DFT results

[B3LYP-D4/C-PCM with no outer waters] neutral complex [Fe(C₂H₆O₇P₂)(H₂O)₄] in water, octahedral, quintet, ligand bound by 2 phosphoryl O, protonated at alcohol O and phosphoryl O ×2; ligand, in any protonation state: 1-hydroxyethane-1,1-diphosphonate: shortest bond length from Fe to the ligand's phosphoryl O = 2.065 Å, longest bond length from Fe to the ligand's phosphoryl O = 2.177 Å, shortest bond length from Fe to water = 2.157 Å, longest bond length from Fe to water = 2.231 Å
[B3LYP-D4/C-PCM with no outer waters] [Fe(HP₂O₇)(OH)(H₂O)₃]− in water, octahedral, sextet, ligand bound by 2 phosphoryl O, protonated at phosphoryl O; ligand, in any protonation state: pyrophosphate: shortest bond length from Fe to the ligand's phosphoryl O = 1.947 Å, longest bond length from Fe to the ligand's phosphoryl O = 2.004 Å, bond length from Fe to hydroxide = 1.869 Å, shortest bond length from Fe to water = 2.154 Å, longest bond length from Fe to water = 2.202 Å